the reaction CH2CHCCH2* + O* → CH2CHCCH* + OH* on Mo(110) / RPBE//rev-vdW-DF2 (remark: not checked against measurements) / reaction energy (each species adsorbed separately) 0.42 eV
the reaction AlH(N(CH3)3)* → Al(N(CH3)3)* + H* on Ru(0001) / rev-vdW-DF2 (remark: this method puts whole depositions too far uphill) / reaction energy (each species adsorbed separately) -0.06 eV